Calculated properties

r²SCAN gives trigonal Fe2Co9Pd (P3m1) (uniaxially strained by -2% along [0001]) a DOS near E_F (about ±0.4 eV) of 0.822 states/eV per atom, a spin polarization ratio near the Fermi energy of -68.35 % and a largest local spin magnetic moment μ_spin of 2.841 Bohr magnetons. vdW-DF-C09 gives Ti2O3 (Ia-3) (on the lattice of Mn2O3) a DOS near E_F (about ±0.4 eV) of 0.710 states/eV per atom, a spin polarization ratio near the Fermi energy of 43.18 % and a largest local spin magnetic moment μ_spin of 0.946 Bohr magnetons. GGA-PBEsol gives monoclinic TiCoNi4Al8 (P2/m) a DOS near E_F (about ±0.4 eV) of 0.507 states/eV per atom, a spin polarization ratio near the Fermi energy of 4.58 % and a largest local spin magnetic moment μ_spin of 0.375 Bohr magnetons. GGA-PBEsol predicts that trigonal CoNi3Ge2 (P3m1) has a DOS near E_F (about ±0.4 eV) of 0.691 states/eV per atom. r²SCAN predicts that tetragonal CrPt2Cd (P4/mmm) (uniaxially strained by +1.2% along [110]) has a DOS near E_F (about ±0.4 eV) of 0.676 states/eV per atom, a largest local spin magnetic moment μ_spin of 3.021 Bohr magnetons, a total energy per atom referenced to zero strain of 1.198 meV/atom and a uniaxial stress σ (positive in tension) of 1.796 GPa. DFT-LDA gives ZrMnPt2 (Pmmm) (remark: not the ground state) a DOS near E_F (about ±0.4 eV) of 0.923 states/eV per atom and a largest local spin magnetic moment μ_spin of 2.430 Bohr magnetons. vdW-DF-cx gives monoclinic Al6Te7Se (Pm) (under 0.5 GPa) (remark: doubtful: the average over energy may be far from the value at the Fermi level itself, and can even change the other way) a DOS near E_F (about ±0.4 eV) of 0.194 states/eV per atom. HSE predicts that VCoGe (Pnma) (-2.4% biaxial strain in the (001) plane) (remark: doubtful: the average over energy may be far from the value at the Fermi level itself, and can even change the other way) has a DOS near E_F (about ±0.4 eV) of 0.318 states/eV per atom. DFT-LDA gives tetragonal Mg2Cd5ZnO8 (P4mm) a DOS near E_F (about ±0.4 eV) of 0.196 states/eV per atom. r²SCAN predicts that tetragonal LaNi2Si2N (P4/mmm) has a DOS near E_F (about ±0.4 eV) of 0.383 states/eV per atom. HSE predicts that trigonal In3AsSb2 (P-3m1) (uniaxial [0001] strain of +1.6%, laterally clamped) has a DOS near E_F (about ±0.4 eV) of 0.435 states/eV per atom. GGA-PBEsol predicts that monoclinic Ba2Mg6PbSi2 (Cm) (at the lattice parameters of Ba2Mg6Si2Ge) has a DOS near E_F (about ±0.4 eV) of 0.398 states/eV per atom.